At the DFT (r2SCAN) level, orthorhombic Hf1 Pd2 Pt5 (space group Fmmm, #69) shows a modulus of the palladium nuclear quadrupole coupling e²Qq/h of 9.56 MHz and a highest NQR transition frequency for Pd of 2.62 MHz.

According to DFT (r2SCAN), hexagonal Au1 Hf1 Zn1 (space group P-62m, #189) has an EFG tensor eigenvalue V<sub>zz</sub> for Hf of 8.27 ×10²¹ V/m², a Hf-site field-gradient asymmetry parameter of 0.39, a modulus of the hafnium nuclear quadrupole coupling e²Qq/h of 674 MHz and a highest NQR transition frequency for Hf of 142 MHz.

According to HSE06 with spin–orbit coupling, n-type carriers in orthorhombic Ba1 Mg5 Si3 (space group Cmcm, #63) has a S (300 K, doping 1e+21 cm⁻³) of -27 uV/K.

At the DFT (r2SCAN) level, gold-197 Mössbauer spectra of hexagonal Au3 La5 (space group P6<sub>3</sub>/mcm, #193) shows a Mössbauer quadrupole splitting of gold of -1.33 mm/s, an EFG tensor eigenvalue V<sub>zz</sub> for Au of -11.4 ×10²¹ V/m² and an Au-site field-gradient asymmetry parameter of 0.80.

According to hybrid DFT (HSE06), a germanium self-interstitial in orthorhombic Ba2 Ge1 (space group Pnma, #62) has a (0/1+) charge transition level above the VBM of 0.06 eV, a (0/1+) charge transition level below the CBM of 0.25 eV, a (1−/0) charge transition level above the VBM of 0.28 eV and a (1−/0) charge transition level below the CBM of 0.04 eV.

At the r2SCAN with HSE06 band edges level, a niobium vacancy in rhombohedral ordered LiTa<sub>0.25</sub>Nb<sub>0.75</sub>O<sub>3</sub> (space group R3, #146) (site 3a at 0 0 0.86) shows a number of unpaired electrons in the -1 charge state of 2.

At the r2SCAN+rVV10 level, Ba4AgI5 (space group Immm) shows a distance between the nearest silver and barium atoms of 3.31 Å and a distance between the nearest barium and iodine atoms of 3.45 Å.

At the r2SCAN+rVV10 level, an I4<sub>1</sub>md NbAs(001)/Fm-3m LaSe(100) stack (remark: the work of separation and contact potential missed their lab checks) shows a separation work of 1.35 J m-2, a shortest nearest-neighbour distance across the interface of 2.89 Å and a contact potential of 2.11 eV.

According to r2SCAN+rVV10, orthorhombic O2 Se1 (space group P2<sub>1</sub>2<sub>1</sub>2<sub>1</sub>, #19) has a √⟨u²⟩ per Cartesian component for Se at 298 K of 0.103 Å and a √⟨u²⟩ per Cartesian component for O at 298 K of 0.131 Å.

According to r2SCAN with spin–orbit coupling, tetragonal Co2 Nb1 Ru1 (space group P4/mmm, #123) has a magnetocrystalline anisotropy K of 0.18 MJ/m³ and a MCA energy of 0.029 meV per magnetic atom.

At the r2SCAN with HSE06 band edges level, niobium incorporated on the titanium sublattice in monoclinic O6 Se2 Ti1 (space group P2<sub>1</sub>/c, #14) (remark: further charges may be stable) shows a classical activation barrier to radiationless hole capture at a centre of charge 0 of 2.43 eV.

According to r2SCAN with spin–orbit coupling, tetragonal Ca2 Cl1 Fe1 O3 (space group P4/nmm, #129) has an iron orbital moment m<sub>orb</sub> for S ∥ c of 0.016 μB and an orbital magnetic moment of iron with spins along [110] of 0.017 μB.

According to DFT (r2SCAN), Rh2PtIn3 (space group P-3m1) has an EFG tensor eigenvalue V<sub>zz</sub> for Pt of 0.99 ×10²¹ V/m² and a Pt-site field-gradient asymmetry parameter of 0.00.

According to r2SCAN+U, rhombohedral K1 Ni1 O9 P3 (space group R3, #146) has a r.m.s. amplitude of thermal vibration of K along the c-axis at T = 298 K of 0.100 Å, an rms vibrational amplitude of potassium in a direction perpendicular to c at 298 K of 0.149 Å, a r.m.s. amplitude of thermal vibration of Ni along the c-axis at T = 298 K of 0.078 Å, an rms vibrational amplitude of nickel in a direction perpendicular to c at 298 K of 0.076 Å, a r.m.s. amplitude of thermal vibration of P along the c-axis at T = 298 K of 0.074 Å and an rms vibrational amplitude of phosphorus in a direction perpendicular to c at 298 K of 0.082 Å.

At the r2SCAN with HSE06 band edges level, a barium self-interstitial in orthorhombic Ba1 O5 Ti2 (space group Pnma, #62) (in the growth that favours it most) (remark: further charges may be stable) shows a defect formation energy at the valence band maximum (q = +2) of -1.39 eV and a defect formation energy at the valence band maximum (q = +1) of 2.48 eV.

At the DFT (r2SCAN) level, iridium-193 Mössbauer spectra of tetragonal Ca2 Ir1 Pt3 Si4 (space group P-4m2, #115) shows a Mössbauer quadrupole splitting of iridium of -0.48 mm/s, an EFG tensor eigenvalue V<sub>zz</sub> for Ir of -3.12 ×10²¹ V/m² and an Ir-site field-gradient asymmetry parameter of 0.00.

At the DFT (r2SCAN) level, strontium sulfoapatite (Sr<sub>10</sub>(PO<sub>4</sub>)<sub>6</sub>S) (at 300 K) shows a heat-capacity-weighted anharmonic linewidth (% of frequency) of 3.6.

At the r2SCAN with HSE06 band edges level, Cr on Mg's site in BaMgO2 (space group Cmcm) (in the growth that favours it most) shows a formation energy for E<sub>F</sub> in the middle of the band gap of -0.40 eV.

According to r2SCAN+rVV10, hexagonal P4 Rb6 Re1 (space group P6<sub>3</sub>mc, #186) has a number of electrons outside the atoms per formula unit of 0.14.

According to r2SCAN with HSE06 band edges, cobalt incorporated on the zinc sublattice in monoclinic Mo2 O7 Zn1 (space group P2<sub>1</sub>, #4) (in the growth that favours it most) has a defect formation energy at the valence band maximum (q = 0) of 0.16 eV.

According to DFT (r2SCAN), iridium-193 Mössbauer spectra of trigonal Ag2 Ir1 Mg6 (space group P-3m1, #164) has a Mössbauer quadrupole splitting of iridium of -0.11 mm/s, an EFG tensor eigenvalue V<sub>zz</sub> for Ir of -0.72 ×10²¹ V/m² and an Ir-site field-gradient asymmetry parameter of 0.00.

At the r2SCAN with spin–orbit coupling level, tetragonal Mn1 Pd6 Zn1 (space group P4/mmm, #123) shows a manganese orbital moment m<sub>orb</sub> for S ∥ c of 0.014 μB and a m<sub>orb</sub>(Mn) for M ∥ a of 0.015 μB.

At the r2SCAN+rVV10 level, a P6<sub>3</sub>/mmc Mg(0001)/P4/nmm AgLaOS(001) stack (remark: this method failed a lab check: work of separation) shows a separation work of 1.62 J m-2.

At the DFT (r2SCAN) level, the 197Au Mössbauer spectrum of SrMg2Au2 (space group I4/mmm) shows a Mössbauer quadrupole splitting of gold of -1.80 mm/s, an EFG tensor eigenvalue V<sub>zz</sub> for Au of -17.0 ×10²¹ V/m² and an Au-site field-gradient asymmetry parameter of 0.00.

According to DFT (r2SCAN), tetragonal Ir1 Pt2 V3 (space group P4/mmm, #123) (remark: The state that began with all its spins parallel has lost its moments, and lies 20 meV per spin above this order in r2SCAN, which is far less than parallel spins do in the model. So its spins don't follow the model, and none of these values can be relied on) has a θ<sub>CW</sub> of -648 K and a minimum magnon velocity v<sub>min</sub> of 44 km s⁻¹.

At the hybrid DFT (HSE06) level, the I-42d CuAlSe<sub>2</sub>(101)/I-42d MgGeP<sub>2</sub>(101) interface, coincidence cell 2 (remark: this method missed its lab check) shows a valence band offset ΔE<sub>v</sub> (positive if lower in the substrate) of 0.05 eV.

According to hybrid DFT (HSE06), antisite arsenic on the indium sublattice in orthorhombic ordered InAs<sub>0.75</sub>P<sub>0.25</sub> (space group Pmm2, #25) (site 1a at 0 0 0) (remark: further charges may be stable) has a (1+/2+) charge transition level above the VBM of 0.46 eV and a (1+/2+) charge transition level below the CBM of 0.17 eV.

At the DFT (r2SCAN) level, tetragonal B1 Co1 N1 Zr1 (space group P4/nmm, #129) shows a first (lowest) plasmon energy of 4.96 eV and a width of the transparency window above the plasmon of 0.00 eV.

At the r2SCAN+rVV10 level, orthorhombic Ca1 Fe1 Si1 (space group Cmme, #67) shows a total density of states (TDOS) at E<sub>F</sub> of 0.10 per eV per atom and a γ<sub>band</sub> of 0.69 mJ/(mol K²).

According to DFT (r2SCAN), RbLiMoO4 (space group Cc) has an rms displacement u<sub>rms</sub> of Rb along [100] at T = 298 K of 0.156 Å, a r.m.s. amplitude of vibration of rubidium parallel to the b axis at 298 K of 0.161 Å, a r.m.s. amplitude of thermal vibration of Rb along the c-axis at T = 298 K of 0.145 Å, an rms displacement u<sub>rms</sub> of Li along [100] at T = 298 K of 0.138 Å, a r.m.s. amplitude of vibration of lithium parallel to the b axis at 298 K of 0.138 Å and a r.m.s. amplitude of thermal vibration of Li along the c-axis at T = 298 K of 0.133 Å.

At the DFT (r2SCAN) level, orthorhombic Al10 Mn2 Zr1 (space group Cmcm, #63) shows an average Mn Bader charge of -3.28 e and an average Al Bader charge of 0.52 e.

According to DFT (r2SCAN), monoclinic Ir2 O12 Sr6 Zn1 (space group C2/m, #12) has a modulus of the iridium nuclear quadrupole coupling e²Qq/h of 385 MHz and a highest NQR transition frequency for Ir of 198 MHz.